[LDA] tetragonal ordered InP0.2As0.8 in I-4: atomic volume = 26.9 A^3/atom